With r²SCAN+U, we obtain for the (101̄) face of double perovskite Sr₂NiUO₆ (a half-occupied layer of O termination above a half-occupied layer of O and O) an occupied surface-state energy relative to the VBM of 0.24 eV and a mean of the two principal surface stresses (tension positive) of 0.0 N/m. With r²SCAN, we obtain for the (101) face of LaCu (space group Pnma) (La termination above La and Cu) a mean of the two principal surface stresses (tension positive) of 1.4 N/m. Calculations on the (100) face of Lu₂ZnO₄ (space group C2/m) (O termination above O and Lu, from the bulk band edges) with r²SCAN yield an electron affinity (EA) of 3.35 eV. With r²SCAN+rVV10 with HSE06 band edges, we obtain for a Se interstitial in ordered Mg₀.₅Cd₀.₅Se (space group R3m) a trap level E_t − E_v (+2/+1) of 0.10 eV, a trap depth E_c − E_t (+2/+1) of 2.21 eV, a trap level E_t − E_v (+1/0) of 0.19 eV and a trap depth E_c − E_t (+1/0) of 2.12 eV. Calculations on a disordered solid solution of Ir₀.₇₄₆Ag₀.₂₅₄ (space group Fm3̄m) with r²SCAN yield a mixing enthalpy of 284.4 meV atom⁻¹, a solid-solution interaction parameter W of 1.501 eV per shared site, a density ρ of 19.08 g/cm^3 and a departure of the cell volume from Vegard's law (positive if larger) of -0.6 %. With r²SCAN+rVV10 with HSE06 band edges, we obtain for a vacancy on the Mg sublattice in ordered Mg₀.₅Cd₀.₅Te (space group R3m) a trap level E_t − E_v (−1/−2) of 1.05 eV and a trap depth E_c − E_t (−1/−2) of 1.17 eV. Calculations on the (310) surface of TiTaO4 (space group I41md) (ending in 2 O over TiTa and, on the other side, ending in 2 O over 2 O, TiTa and 2 O) with r²SCAN+U yield a mean surface energy γ of 1.29 J m-2, an occupied surface-state energy relative to the VBM of 0.80 eV and a half the trace of the mean surface stress tensor (tensile positive) of 1.2 N/m. With HSE, we obtain for a Na–Na defect pair (Na_Sn–Na_Sn) in alpha-SnO (space group P4/nmm) an E_b for Na_Sn⁻¹ + Na_Sn⁻¹ -> (Na_Sn–Na_Sn)⁻² (isolated defects minus complex) of -0.15 eV. Calculations on Mg replacing Al in ordered Ga₀.₅Al₀.₅Sb (space group P4̄m2) with r²SCAN+rVV10 with HSE06 band edges yield a trap level E_t − E_v (0/−1) of 0.02 eV and a trap depth E_c − E_t (0/−1) of 1.08 eV. Calculations on the (010) face of RbY(SeO₃)Cl₂ (space group P1̄) (O termination above Cl) with r²SCAN yield a surface energy per unit area of 0.28 J m-2. With HSE, we obtain for a vacancy–N defect pair (V_Zn–N_O) in wurtzite ZnO (remark: N_O–v_Zn can rearrange into a lower defect) an E_b for N_O⁺¹ + V_Zn⁰ -> (N_O–V_Zn)⁺¹ (isolated defects minus complex) of 4.00 eV and an E_b for N_O⁰ + V_Zn⁻² -> (N_O–V_Zn)⁻² (isolated defects minus complex) of 0.70 eV. Calculations on S replacing N in ZrNBr (space group R3̄m) (at the chemical potential limit most favorable to the defect) with r²SCAN+rVV10 with HSE06 band edges yield a formation energy E_f of the defect with charge +1 for a Fermi level at the top of the valence band of -0.03 eV and a formation energy E_f of the defect with charge 0 for a Fermi level at the top of the valence band of 2.24 eV. With HSE, we obtain for a N–Si defect pair (Nᵢ–Si_C) in 4H-SiC (space group P6₃mc) (remark: Si_C–N_i(+3) can rearrange into a lower defect; Si_C–N_i can rearrange into a lower defect) a trap level E_t − E_v (+3/+1) of 0.92 eV and a trap depth E_c − E_t (+3/+1) of 2.22 eV. With r²SCAN, we obtain for a disordered solid solution of LaSc₀.₅Rh₀.₅O₃ (space group Pnma) a mean atomic volume of 12.9 Å3/atom. Calculations on a vacancy on the S sublattice in ordered ZnSe₀.₂₅S₀.₇₅ (space group P4̄3m) with r²SCAN with HSE06 band edges yield a PL band width W(300 K) for electron capture by the +1 state of 0.59 eV. Calculations on Hg vacancy in HgCdS2 (space group Pna21) (in the growth that favours it most) with r²SCAN+rVV10 with HSE06 band edges (remark: further charges may be stable) yield a defect formation energy E^f for a mid-gap Fermi level of 2.01 eV.